Simulation summary

## amorphous indium gallium zinc oxide with an atomic ratio of In:Ga:Zn = 3:1:1, O atom (neighbours Ga at 1.86 Å (which has 4 O), Ga at 1.91 Å (3 O), In at 2.07 Å (5 O); 2.64 Å from the defect) at an O vacancy holding one H (charge 0; as H on metal; the missing O was bonded to 3 In and 1 Ga; nearest metals Ga at 1.6 Å, In at 2.3 Å, In at 2.5 Å, In at 3.6 Å and Ga at 3.8 Å)
LAK on r2SCAN geometries results
remark: a learned potential made the glass; it may ionize in a larger cell; this form is never the stable one in HSE06
integrated s spin density within the atom's PAW sphere: 0.014 electrons
p spin population ρ_p inside the atom's PAW sphere: 0.056 electrons

## clean Si(001)-(2×1) surface, band of the Ge-H stretch of GeH bonded to three Si (one mode per cell) at the reacting site after the step AsH3(g) → AsH2* + H* (at the two atoms of one dimer (bare Si and bare Ge)), A_cell = 2.4 nm²
rev-vdW-DF2 results
remark: not checked against measurements; the product may have lower forms
out-of-plane IR intensity per cell: 18 km/mol

## isolated neutral Mn–Ge atom pair, lowest state found, E(AB) − E(A) − E(B)
scalar-relativistic PBE0 results
remark: not checked against measurements
interaction energy ΔE_int at 0.25 Å: 8475.2 eV
interaction energy ΔE_int at 0.3 Å: 5506.5 eV
interaction energy ΔE_int at 0.35 Å: 3790.2 eV
interaction energy ΔE_int at 0.4 Å: 2598.6 eV
interaction energy ΔE_int at 0.45 Å: 1791.7 eV
interaction energy ΔE_int at 0.5 Å: 1270.2 eV

## Ta on Mo's site beside O on S's site in free-standing monolayer 2H-MoS2
rev-vdW-DF2 results
remark: not checked against measurements
formation energy when neutral (from bcc Ta, O2 gas, bcc Mo and α-S): -1.90 eV

## alpha-quartz SiO2 (space group P3221), pair made of silicon-site gallium and oxygen-site carbon, charge 0, spin 1/2, about C1 symmetry, nucleus: O with 1 C at 1.38 Å and 1 Si at 1.64 Å, 1.38 Å from the atom with the most spin
r2SCAN on HSE06 geometries results
remark: in a test radical the isotropic part was over 25% off the all-electron value
¹⁷O Fermi contact term: -30.5 MHz
anisotropic part b of the ¹⁷O hyperfine interaction (A∥ = a_iso + 2b): -21.5 MHz

## amorphous indium gallium zinc oxide with an atomic ratio of In:Ga:Zn = 1:1:2, O atom (bonded to 1 In, 1 Ga and 2 Zn at 1.95 to 2.27 Å), quenched, defect-free, sample ID 1
r²SCAN results
remark: such values missed their lab check; a learned potential made the glass
¹⁷O QCC (C_Q): 2.45 MHz
electric-field-gradient (EFG) asymmetry η: 0.84

## rhombohedral Ga1 In1 O4 Zn1 (space group R3m), gallium-site strontium
DD-RSH-CAM results
remark: a lower state may be missing; the carriers may be the host's own; a charge may not be stable; a further charge may be stable; this method missed its lab check
highest stable defect charge state: 1 e

## the reaction HI* → H* + I* on Al-terminated θ-CuAl2(001) precovered with 10.9 F per nm², 1.46 nm² cell
RPBE//rev-vdW-DF2 results
remark: the surface itself rearranges; the layer has a lower arrangement that the search missed; counts from the reactant's rearranged layer; the top may be too high, as its layer is in a higher form than the reactant's; the search may have missed a lower arrangement of the layer; may include a further rebuilding of the surface; only an estimate, as no saddle converged
E_a,rev (from separately adsorbed products): 2.09 eV

## orthorhombic Si2 Ti1 (space group Cmcm), Ti-Si divacancy
r²SCAN results
remark: not checked against measurements; a lower path may exist
saddle-point volume minus initial-state volume for a jump along c: 0.5 Å³
harmonic TST attempt frequency (Vineyard) for hops along c: 120 THz
magnitude of the imaginary frequency at the saddle point along c: 4.3 THz

## Zr-substituted Al0.75Sc0.25N in the rocksalt structure (cation-site occupancy: 6.25% Zr, 2.08% compensating vacancies), 0 GPa, Al32Sc12Zr3N48 quasirandom supercell, single configuration
GGA-PBEsol results
remark: the same calculation in r2SCAN+rVV10 missed its lab check
energy relative to the wurtzite phase: 41.0 meV per formula unit

## RuAl (CsCl structure) Σ3 (112)[1-10] STGB containing interstitial C, with 1.15 solute atoms per square nanometre
RPBE results
remark: not checked against measurements
minimum E_seg with respect to an equivalent bulk RuAl site (negative if bound): -1.31 eV

## gaseous PtOCl, name: chlorooxoplatinum
ωB97M-V//ωB97X-D3(BJ) results
remark: a ground state's spin is unsure; spin-contaminated
Pt(5d) character of the hole left by vertical ionisation: 38 %
Pt(6s) character of the hole left by vertical ionisation: 34 %
O(2p) character of the hole left by vertical ionisation: 22 %
rms radius of the hole orbital for vertical ionization: 1.4 Å

## substitutional magnesium impurity on a host site 4.0 Å below the stepped (321) face of molybdenum
BEEF-vdW on rescaled rev-vdW-DF2 geometries results
remark: the same calculation in rev-vdW-DF2 missed its lab check on pure metals
E_sub (Mg replacing Mo, solid Mg and Mo as references): 0.78 eV

## a-In-Zn-O (cation ratio In:Zn = 2:1), In atom (bonded to 6 O; 3.94 Å from the defect) at an O vacancy (charge +2; the missing O was bonded to 4 In; nearest metals In at 2.0 Å, In at 2.1 Å, In at 2.3 Å, In at 2.6 Å and In at 3.4 Å)
r²SCAN results
remark: not checked against measurements; a learned potential made the glass; without the cell's charged background, about 0.2 eV higher per unit of positive charge; with the core hole its sign may differ
initial-state In 1s core-level binding energy shift relative to the In average in the defect-free film: 0.04 eV
initial-state indium 1s core-electron binding energy minus that of the same atom without the defect: 0.00 eV

## a-In-Zn-O (cation ratio In:Zn = 1:3), O atom (neighbours Zn at 1.96 Å (which has 4 O), Zn at 1.97 Å (4 O), Zn at 2.02 Å (5 O), Zn at 2.07 Å (5 O); 2.79 Å from the defect) at interstitial H (charge 0; as H on metal; nearest metals Zn at 1.7 Å, Zn at 1.8 Å, Zn at 2.5 Å, Zn at 2.8 Å and Zn at 2.8 Å)
HSE06 on r2SCAN geometries results
remark: a learned potential made the glass; the structure isn't a minimum in HSE06; this form is never the stable one in HSE06
contact hyperfine parameter for O-17: -13.5 MHz
principal ¹⁷O hyperfine coupling constant of smallest magnitude: -0.4 MHz
intermediate-magnitude principal value of the ¹⁷O hyperfine tensor: -0.4 MHz
¹⁷O hyperfine tensor eigenvalue of greatest magnitude: -39.6 MHz

## the gas-phase dissociation SeCl2⁺ → SeCl⁺ + Cl
ωB97M-V//ωB97X-D3(BJ) results
remark: not checked against measurements
dissociation energy at 0 K: 2.55 eV